DFT results

crystal, system, theory, remark, result
diffusive transport of zinc along the Ir(111)/TiN(111) coincidence interface (TiN terminated by Ti), "matched at 16:13 surface cells, rotated by 13.9°, TiN strained by 0.8% and 0.8%", GGA-PBEsol, the same calculation in r2SCAN missed its lab check; an idealized interface, relative stability of substitutional Zn (energy above the lowest-energy Zn state there) 0.00 eV
zinc migration along a Σ5 [001](310) symmetric tilt grain boundary of bcc-Mo, -, RPBE, the same calculation in r2SCAN missed its lab check, "relative stability of substitutional Zn (energy above the lowest-energy Zn state there) 0.00 eV; interstitial or interstitialcy Zn defect energy, with the most stable Zn state there as zero 1.17 eV"